Crystal	System	Functional	Remark	Result
Si-N bond breaking by H₂PO₄⁻ (aqueous, SiO_xN_y cluster model Si(OSiH₃)₂(NH₂)-NHSiH₃)	3 further explicit waters, etchant at 1 mol/L, an alternative to the lowest path found, associative path	LC-ωPBE-D3(BJ)/SMD//B3LYP-D4	this method missed its lab check; ωB97M-V's Si-N barriers are far below those from measured etch rates	free energy of activation ΔG_act (25 °C, max. rise from reactants or any prior minimum) 41.4 kJ mol⁻¹
aqueous-phase Si–H hydrolysis of SiH(OH)₂-H by H2O	3 further explicit waters, in pure water, associative path	LC-ωPBE-D3(BJ)/SMD//B3LYP-D4	this method missed its lab check	free energy of activation ΔG_act (25 °C, max. rise from reactants or any prior minimum) 103.3 kJ mol⁻¹; log10 of the Eyring rate constant per bond (s⁻¹) in pure water at 25 °C -5.3
aqueous-phase hydrolytic Si–Br bond scission facilitated by HF in the Si(SiH₃)₃–Br cluster representing a halogen-etched Si surface	3 further explicit waters, etchant at 1 mol/L, associative path	r2SCAN-D4/SMD//B3LYP-D4	this method missed its lab check; another of the molecules may react from a side branch more easily; rough, as its top isn't a saddle	free energy of activation ΔG_act (25 °C, max. rise from reactants or any prior minimum) 37.8 kJ mol⁻¹; log10 k (Eyring, per bond, k in s⁻¹, 25 °C, 1 M etchant) 6.2
aqueous oxidation of the Si-Si bond of SiH(NH2)2-SiH3 (a cluster model of silicon-rich nitride) by HO2⁻	3 further explicit waters, etchant at 1 mol/L, multistep oxidation	ωB97M-V/C-PCM//B3LYP-D4	this method missed its lab check; probably overstates the barrier, as another protonated group would leave first	ΔG‡ at 25 °C (maximum rise in G from the reactants or any prior on- or off-path minimum) 28.8 kJ mol⁻¹; log10 k (Eyring, per bond, k in s⁻¹, 25 °C, 1 M etchant) 7.7
aqueous cleavage of the Si-O bond of Si-OH at a bridgehead of the cage Si(OSiH2O)3SiH (a cluster model of SiO2) by OH⁻	3 further explicit waters, etchant at 1 mol/L, associative path	r2SCAN-D4/SMD//B3LYP-D4	this method missed its lab check	free energy of activation ΔG_act (25 °C, max. rise from reactants or any prior minimum) 65.7 kJ mol⁻¹; log10 k (Eyring, per bond, k in s⁻¹, 25 °C, 1 M etchant) 1.3
the aqueous cleavage of the Si-N bond of SiF3-N(CH3)SiH3 (a cluster model of SiCN) by HF with H3O⁺	3 further explicit waters, etchant at 1 mol/L, its parts already together, associative path	r2SCAN-D4/SMD//B3LYP-D4	this method missed its lab check; rough, as its top isn't a saddle; ωB97M-V's Si-N barriers are far below those from measured etch rates	ΔG‡ at 25 °C (maximum rise in G from the reactants or any prior on- or off-path minimum) 50.7 kJ mol⁻¹; lg(k/s⁻¹) per bond from Eyring theory at 25 °C and c(preassociated etchant) = 1 mol/L 3.9
aqueous reaction Si(NH₂)₂(OH)-NHSiH₃ + HF₂⁻ (Si–N scission, SiN_x cluster model)	no further explicit waters, etchant at 1 mol/L, an alternative to the lowest path found, associative path	ωB97M-V/C-PCM//B3LYP-D4	this method missed its lab check; with so few waters the barrier may be far off; ωB97M-V's Si-N barriers are far below those from measured etch rates	free energy of activation ΔG_act (25 °C, max. rise from reactants or any prior minimum) 87.1 kJ mol⁻¹
the aqueous cleavage of the Si-O bond of Si(OH)F2-OSi(OH)3 (a cluster model of SiO2) by H2F3⁻	3 further explicit waters, etchant at 1 mol/L, an alternative to the lowest path found, associative path	r2SCAN-D4/SMD//B3LYP-D4	this method missed its lab check	free energy of activation ΔG_act (25 °C, max. rise from reactants or any prior minimum) 29.4 kJ mol⁻¹
H₃PO₄ attack on Si(OH)₃-OH in water with cleavage of the Si-O bond	no further explicit waters, etchant at 1 mol/L, associative path	r2SCAN-D4/SMD//B3LYP-D4	this method missed its lab check	free energy of activation ΔG_act (25 °C, max. rise from reactants or any prior minimum) 52.4 kJ mol⁻¹; log10 k (Eyring, per bond, k in s⁻¹, 25 °C, 1 M etchant) 3.6
W-O bond breaking by HF₂⁻(aq) in WO₃ modeled as a WO₂(OH)-OWO₂OH cluster	6 further explicit waters, etchant at 1 mol/L, an alternative to the lowest path found, a path on which the metal first binds the new group	r2SCAN-D4/SMD//B3LYP-D4	this method missed its lab check; the metal has fewer neighbors than in many solids, so may react far more easily than its film; the metal may hold too few waters; ωB97M-V's barriers on metals are below measured ones; forms with a further bridge, which can be much lower, were left out	free energy of activation ΔG_act (25 °C, max. rise from reactants or any prior minimum) 54.8 kJ mol⁻¹
Mo–O bond scission in MoO₂(OH)-OMoO₂OH, a molecular model of MoO₃, via acidic hydrolysis with H₃O⁺ in water	1 further explicit water, etchant at 1 mol/L, hydrolysis	LC-ωPBE-D3(BJ)/SMD//B3LYP-D4	this method missed its lab check; rough, as its top isn't a saddle; the metal has fewer neighbors than in many solids, so may react far more easily than its film; the metal may hold too few waters; with so few waters the barrier may be far off; ωB97M-V's barriers on metals are below measured ones; forms with a further bridge, which can be much lower, were left out	free energy of activation ΔG_act (25 °C, max. rise from reactants or any prior minimum) 53.5 kJ mol⁻¹; log10 k (Eyring, per bond, k in s⁻¹, 25 °C, 1 M etchant) 3.4
cleavage of the Si–Ge bond by HF in water for the Si(GeH₃)(OH)₂-GeH₃ cluster model of SiGe	no further explicit waters, etchant at 1 mol/L, an alternative to the lowest path found, dissociative path	ωB97M-V/C-PCM//B3LYP-D4	this method missed its lab check; ωB97M-V's barriers for Ge and SiGe are far above those from measured etch rates	free energy of activation ΔG_act (25 °C, max. rise from reactants or any prior minimum) 181.1 kJ mol⁻¹
attack of the HO₂⁻ anion on the Si-N bond of the silicon nitride model cluster Si(NHSiH₃)₂(NH₂)-NHSiH₃ in aqueous solution, cleaving it with the O-O bond of the anion preserved	3 further explicit waters, etchant at 1 mol/L, associative path	PBE0-D3(BJ)/SMD//B3LYP-D4	this method missed its lab check; ωB97M-V's Si-N barriers are far below those from measured etch rates	free energy of activation ΔG_act (25 °C, max. rise from reactants or any prior minimum) 53.1 kJ mol⁻¹; log10 k (Eyring, per bond, k in s⁻¹, 25 °C, 1 M etchant) 3.5
aqueous cleavage of the Si-O bond of SiH2(SiH3)-OH (a cluster model of silicon) by OH⁻	3 further explicit waters, etchant at 1 mol/L, associative path	r2SCAN-D4/SMD//B3LYP-D4	this method missed its lab check	free energy of activation ΔG_act (25 °C, max. rise from reactants or any prior minimum) 50.6 kJ mol⁻¹; log10 k (Eyring, per bond, k in s⁻¹, 25 °C, 1 M etchant) 3.9
aqueous cleavage of the Si-C bond of Si(OH)F2-CH2SiH3 (a cluster model of SiC or SiCO) by HF with H3O⁺	3 further explicit waters, etchant at 1 mol/L, its parts already together, associative path	ωB97M-V/SMD//B3LYP-D4	this method missed its lab check	free energy of activation ΔG_act (25 °C, max. rise from reactants or any prior minimum) 144.3 kJ mol⁻¹; lg(k/s⁻¹) per bond from Eyring theory at 25 °C and c(preassociated etchant) = 1 mol/L -12.5
aqueous-phase Si–N bond scission by F⁻/NH₄⁺ in the SiN_x model cluster Si(NH₂)(OH)₂-N(SiH₃)₂	3 further explicit waters, etchant at 1 mol/L, its parts already together, associative path	PBE0-D3(BJ)/SMD//B3LYP-D4	this method missed its lab check; ωB97M-V's Si-N barriers are far below those from measured etch rates	free energy of activation ΔG_act (25 °C, max. rise from reactants or any prior minimum) 47.4 kJ mol⁻¹; lg(k/s⁻¹) per bond from Eyring theory at 25 °C and c(preassociated etchant) = 1 mol/L 4.5